Simulation summary

- ferroelectric orthorhombic hafnium(IV) oxide, Lu dopant on a Hf site, charge +1, spin 1, about C1 symmetry: DD-PBE0 on HSE06 geometries (remark: a lower, rearranged state exists; the electron may be partly the host's own) sum of Hf atomic spin populations -0.07 electrons, sum of Lu atomic spin populations 0.01 electrons, sum of O atomic spin populations 2.07 electrons